Computed values

compound  case  method  remark  Ea(from adsorbed state, 250 °C) in the Arrhenius rate law [eV]  log10 k_fwd (k_fwd in s⁻¹, adsorbed reactant) at 250 °C  log10 of the rate constant of the reverse reaction in s⁻¹ at 250 °C  Arrhenius activation energy for desorption of the gaseous product at 250 °C [eV]  log10 of the desorption rate constant of the gaseous product in s⁻¹ at 250 °C  log10 of the reactive uptake coefficient at 250 °C
SiOCH, modeled as methylated amorphous SiO₂ with 2.8 Si-CH₃ and 1.4 OH per nm²  reaction O-[C3H9Si]* + AlCl3 → O-AlCl2* + [C3H9Si]Cl at a full inhibitor layer of (dimethylamino)trimethylsilane (bound by SiMe3(NMe2) + H* → SiC3H9* + C2H7N; 0.7 per nm²), 10 Pa gas pressure, 1.45 nm² cell  transition-state theory on rev-vdW-DF2//r2SCAN+rVV10  not checked against measurements; one patch of a glass that a learned potential made; the slab may have a lower form; with estimated vibrations  1.29  0.6  1.2  0.96  10.0  -8.0